r²SCAN+SOC run on monoclinic AlGaIn2Te4 (space group C2), electrons (remark: The undoped crystal's own electrons and holes change the coefficient by 10 μV/K or more up to 10¹⁹ per cm³ at 600 K and up to 10¹⁹ at 900 K, and the second set's often at heavier doping and lower temperature too. Those values hang on the gap, and on giving electrons and holes the same relaxation time. r2SCAN usually makes a gap too narrow. HSE06 gives these bands a gap of 0.70 eV) finished: Seebeck coefficient at 600 K (doping 1e+18 per cm³) = -364 μV/K, Seebeck coefficient at 600 K (doping 1e+19 per cm³) = -455 μV/K, Seebeck coefficient at 600 K (doping 1e+20 per cm³) = -275 μV/K, Seebeck coefficient at 600 K (doping 1e+21 per cm³) = -92 μV/K
r²SCAN+SOC run on cubic O8Sr6Zr (space group Fm-3m), holes finished: Seebeck coefficient at 600 K (doping 1e+18 per cm³) = 843 μV/K, Seebeck coefficient at 600 K (doping 1e+19 per cm³) = 645 μV/K, Seebeck coefficient at 600 K (doping 1e+20 per cm³) = 447 μV/K, Seebeck coefficient at 600 K (doping 1e+21 per cm³) = 250 μV/K
DFT-r2SCAN run on rhombohedral B2InO6Y (space group R-3) finished: rms displacement at 298 K (O, c) = 0.097 Å, rms displacement at 298 K (O, perpendicular to c) = 0.078 Å
DFT-r2SCAN run on chalcopyrite ZnSiAs2 (space group I-42d) finished: rms displacement along one axis at 298 K (Zn) = 0.102 Å, rms displacement along one axis at 298 K (Si) = 0.082 Å, rms displacement along one axis at 298 K (As) = 0.083 Å
DFT-r2SCAN run on fergusonite ErO4Ta (space group C2/c), at a temperature of 300 K finished: frequency below which heat is carried (50%) = 66 cm-1, frequency below which heat is carried (90%) = 289 cm-1
r²SCAN+U run on LiMnBO3 (space group P-6) finished: rms displacement at 298 K (O, c) = 0.113 Å, rms displacement at 298 K (O, perpendicular to c) = 0.083 Å
DFT-r2SCAN run on CuAlSeS (space group I212121), at 300 K finished: frequency below which heat is carried in 100 nm grains (50%) = 47 cm-1, frequency below which heat is carried in 100 nm grains (90%) = 141 cm-1
r²SCAN+SOC run on monoclinic BiF7Si (space group P2_1), holes finished: Seebeck coefficient at 300 K (doping 1e+18 per cm³) = 651 μV/K, Seebeck coefficient at 300 K (doping 1e+19 per cm³) = 452 μV/K, Seebeck coefficient at 300 K (doping 1e+20 per cm³) = 256 μV/K, Seebeck coefficient at 300 K (doping 1e+21 per cm³) = 82 μV/K
r²SCAN+SOC run on half-Heusler NiSnTh (remark: The undoped crystal's own electrons and holes change the coefficient by 10 μV/K or more up to 10¹⁹ per cm³ at 300 K, up to 10²⁰ at 600 K and up to 10²⁰ at 900 K, and the second set's often at heavier doping and lower temperature too. Those values, of which some even have their sign reversed, hang on the gap, and on giving electrons and holes the same relaxation time. HSE06 gives these bands a gap of 0.20 eV) finished: undoped Seebeck coefficient with scattering by density of states (300 K) = 180 μV/K, undoped Seebeck coefficient with scattering by density of states (600 K) = 73 μV/K, undoped Seebeck coefficient with scattering by density of states (900 K) = 26 μV/K
DFT-r2SCAN run on triclinic Ba4N4Zr (space group P-1), at a temperature of 300 K finished: lattice thermal conductivity within one 100 nm grain (a) = 1.0 W/(m K), lattice thermal conductivity within one 100 nm grain (b) = 0.87 W/(m K), lattice thermal conductivity within one 100 nm grain (c) = 0.95 W/(m K)
r²SCAN+U run on monoclinic CrLiO7P2 (space group P2_1), at a temperature of 300 K finished: lattice thermal conductivity = 5.9 W/(m K), isotopically pure lattice thermal conductivity = 5.9 W/(m K), lattice thermal conductivity in 100 nm grains = 3.6 W/(m K), lattice thermal diffusivity = 2.6 mm²/s, isochoric heat capacity = 2.28 MJ/(m³ K), heat capacity weighted anharmonic linewidth percent of frequency = 1.7
DFT-r2SCAN run on hexagonal CaOSZn (space group P6_3mc), at a temperature of 300 K finished: cubic forces at classical thermal displacements percent of harmonic = 21, four phonon percent of heat carrying phonons scattering = 9, tunnelling percent of conductivity = 2
DFT-r2SCAN run on monoclinic F7K2Pa (space group C2/c) finished: vibrational free energy (50 K) = 42 meV/atom, vibrational free energy (100 K) = 38 meV/atom, vibrational free energy (200 K) = 22 meV/atom, vibrational free energy (298 K) = -3 meV/atom, vibrational free energy (600 K) = -122 meV/atom, vibrational free energy (1000 K) = -338 meV/atom
DFT-r2SCAN run on tetragonal BO4Sb (space group I4_1/amd) finished: mean longitudinal polar phonon = 90 meV
r²SCAN+SOC run on rhombohedral BaO11P2Ta2 (space group R-3m), electrons finished: highest power factor over relaxation time (with a coefficient of at least 100 microvolt per K, 300 K) = 4.7 ×10¹⁰ W/(m K² s)
DFT-r2SCAN run on orthorhombic S5Sm2Zr (space group Pnma) finished: rms displacement at 298 K (Sm, a) = 0.084 Å, rms displacement at 298 K (Sm, b) = 0.074 Å, rms displacement at 298 K (Sm, c) = 0.080 Å, rms displacement at 298 K (Zr, a) = 0.077 Å, rms displacement at 298 K (Zr, b) = 0.074 Å, rms displacement at 298 K (Zr, c) = 0.072 Å